DFT results

We ran DFT-r2SCAN on a NaNbO2F2(100) slab [P21/c] (top layer F, then Na) and found that its calculated surface band gap is 3.90 eV.

We ran DFT-r2SCAN on the (010) facet of calcium gallium arsenide (Ca3Ga2As4) [Pnnm] (top layer Ca, then As) and found that its calculated surface band gap is 0.59 eV.

When a Ga2Ge2O7(100) slab [P21/c] (top layer O, then Ga) is calculated with DFT-r2SCAN, the calculated surface band gap is 3.07 eV.

We ran DFT-r2SCAN on the (010) surface of Pr3AsS5Cl2 [Cc] (ending in half a plane of S over 2 Cl, As, 3 Pr, half a plane of S and 3 S) (remark: 4f levels left out) and found that its calculated surface band gap is 2.03 eV.

We ran DFT-r2SCAN on the (111) facet of scandium zirconium oxide (Sc2Zr2O7) [C2/m] (top layer O, then O and Sc) and found that its calculated surface band gap is 4.64 eV.

We ran DFT-r2SCAN on the (110) facet of platinum tin telluride (PtSnTe) [P213] (top layer half a layer of Te, then Pt2SnTe) and found that its calculated surface band gap is 0.00 eV.

We ran DFT-r2SCAN on the (001) facet of lanthanum bismuth copper sulfide (La2BiCuS5) [Pnma] (top layer Cu, then S) and found that its calculated surface band gap is 1.13 eV.

When the (311) surface of R-Nb2O5 [C2/m] (ending in half a plane of O over half a plane of Nb, half a plane of O and O) is calculated with DFT-r2SCAN, the calculated surface band gap is 2.73 eV.

When the (210) facet of oldhamite (CaS) (top layer CaS, then CaS) is calculated with DFT-r2SCAN, the calculated surface band gap is 2.80 eV.

When a Cu2CdSiTe2S2(001) slab [C2] (top layer half a layer of Cd, then Te) is calculated with DFT-r2SCAN, the calculated surface band gap is 0.83 eV.

When the (010) surface of Ag2HgSnTe3S [Cm] (ending in Te over Ag) is calculated with r²SCAN+rVV10, the calculated surface band gap is 0.22 eV.

When the (100) surface of Ca2GeB2O7 [P-421m] (ending in O over Ca) is calculated with DFT-r2SCAN, the calculated surface band gap is 5.28 eV.

We ran DFT-r2SCAN on the (20-1) surface of Sr8PtSi2O14 [C2] (ending in O over SiO) and found that its calculated surface band gap is 2.59 eV.

When the (010) surface of In2SiS3 [P-1] (ending in In over InS2) is calculated with r²SCAN+rVV10, the calculated surface band gap is 1.49 eV.

We ran DFT-r2SCAN on a β-SbO2(111) slab (top layer O, then O, O and SbO) and found that its calculated surface band gap is 2.82 eV.

When the (20-1) surface of InGeS3 [C2/m] (ending in S over InS) is calculated with r²SCAN+rVV10, the calculated surface band gap is 0.92 eV.

When a BaGeF6(11-20) slab [R-3m] (top layer 2 F, then BaGeF2) is calculated with DFT-r2SCAN, the calculated surface band gap is 7.07 eV.

When a C13H10CdFNO5(011) slab [P-1] (top layer O, then 2 H) is calculated with r²SCAN+rVV10, the calculated surface band gap is 3.28 eV.

When the (10-1) facet of gallium selenide (Ga2Se5) [C2/m] (top layer half a layer of Se, then Se and Se) is calculated with r²SCAN+rVV10, the calculated surface band gap is 1.40 eV.

We ran r²SCAN+U on the (001) facet of iron tantalum oxide (FeTa2O6) [P42/mnm] (top layer half a layer of FeO2, then Ta) and found that its calculated surface band gap is 2.09 eV.

We ran DFT-r2SCAN on the (101) facet of vlodavetsite (Ca2Al(SO4)2ClF2·4H2O) (top layer half a layer of Cl, then H) and found that its calculated surface band gap is 5.61 eV.

We ran DFT-r2SCAN on a ZnGeO3 ilmenite(10-14) slab (top layer O, then 2 O) and found that its calculated surface band gap is 2.53 eV.

We ran DFT-r2SCAN on a 6H-ZnS(10-10) slab (top layer half a layer of ZnS, then ZnS) and found that its calculated surface band gap is 1.27 eV.

We ran r²SCAN+rVV10 on a NiAs-type MgTe(10-12) slab (top layer Te, then 2 Mg) and found that its calculated surface band gap is 1.25 eV.